Calculated properties

Compound; Case; Theory; Remark; Total spin magnetic moment of the cell [μB]; Maximum spin magnetic moment on a single atom [μB]
ilmenite-type nickel titanium oxide; Ni-site Cu (Cu_Ni), 25% Cu; r²SCAN; not the ground state; 7; 1.669